formula & space group & system & theory & result \\
\hline
AlGe$_2$Sb & #122 & - & r²SCAN & mass density 4.619 g/cc; mean distance to the closest neighbouring atom 2.540 angstrom; a 5.942 angstrom; unit cell dimension c 11.97 angstrom; mean Al-site bond distance (CN = 4) 2.498 angstrom \\
Al$_3$BN$_4$ & #215 & under biaxial strain of +1% in the (110) plane & r²SCAN & mass density 3.279 g/cc; mean distance to the closest neighbouring atom 1.746 angstrom; d$_{min}$(B–first shell) 1.658 angstrom; d$_{max}$ from B to its first coordination shell 1.679 angstrom; ε$_⊥$ (normal to the (110) plane) -0.451 % \\
YAgZn$_2$ & #225 & - & r²SCAN & mass density 7.436 g/cc; mean distance to the closest neighbouring atom 2.874 angstrom; a 6.639 angstrom; mean Y-site bond distance (CN = 8) 2.875 angstrom \\
CaLaNi$_2$As$_2$ & #164 & - & r²SCAN & mass density 6.204 g/cc; mean distance to the closest neighbouring atom 2.607 angstrom; a 4.075 angstrom; unit cell dimension c 8.304 angstrom; mean Ni-site bond distance (CN = 3) 2.354 angstrom \\
LaTi2Al4 & I4/mmm & - & r²SCAN & mass density 4.212 g/cc; mean distance to the closest neighbouring atom 2.783 angstrom; a 7.066 angstrom; unit cell dimension c 5.409 angstrom; mean Ti-site bond distance (CN = 10) 2.856 angstrom \\
CaAgZnAl2 & Imm2 & - & PBEsol & mass density 4.540 g/cc; mean distance to the closest neighbouring atom 2.659 angstrom; a 4.108 angstrom; length of lattice vector b 4.185 angstrom; unit cell dimension c 11.37 angstrom; mean Ca-site bond distance (CN = 16) 3.352 angstrom \\
ordered Ba$_{0.5}$Ca$_{0.5}$O & #123 & - & HSE06 & mass density 4.842 g/cc; mean distance to the closest neighbouring atom 2.611 angstrom; a 3.708 angstrom; unit cell dimension c 5.223 angstrom; mean Ba-site bond distance (CN = 6) 2.618 angstrom \\
ZrTa$_2$C$_3$ & #71 & - & r²SCAN & mass density 11.60 g/cc; mean distance to the closest neighbouring atom 2.244 angstrom; a 3.204 angstrom; length of lattice vector b 4.543 angstrom; unit cell dimension c 9.620 angstrom; mean Zr-site bond distance (CN = 6) 2.296 angstrom \\
AsTeBr & #186 & - & rev-vdW-DF2 & mass density 5.403 g/cc; mean distance to the closest neighbouring atom 2.836 angstrom; a 3.963 angstrom; mean Te-site bond distance (CN = 3) 2.796 angstrom \\
MgZnSSe & R3m & - & r²SCAN & mass density 3.669 g/cc; mean distance to the closest neighbouring atom 2.394 angstrom; a 4.007 angstrom; unit cell dimension c 19.60 angstrom; mean Mg-site bond distance (CN = 4) 2.475 angstrom \\
CoNi3Si8 & Pm-3m & -0.75% uniaxial strain along [110] & r²SCAN & mass density 4.996 g/cc; mean distance to the closest neighbouring atom 2.302 angstrom; d$_{min}$(Si–first shell) 2.295 angstrom; d$_{max}$ from Si to its first coordination shell 2.324 angstrom; strain averaged over the two transverse directions 0.228 % \\
ZnInAlSeS$_3$ & #1 & - & HSE06 & mass density 3.811 g/cc; mean distance to the closest neighbouring atom 2.323 angstrom; a 5.618 angstrom; length of lattice vector b 5.614 angstrom; unit cell dimension c 6.540 angstrom; average distance d$_{avg}$ from S to the 3 nearest atoms 2.367 angstrom \\